Computed values

## PbLuO₂F (space group #62), gap: HSE06, wavelength: 589, thickness: 500
an independent-particle absorption spectrum with spin-orbit coupling (PBE, with HSE06's shift) results
absorption coefficient α at λ = 589 nm (SOC included): 0.00 per μm